First-principles data

IrO2 [P42/mnm], (110) surface, 6.3 Å film; GGA-PBE; work function φ: 5.8 eV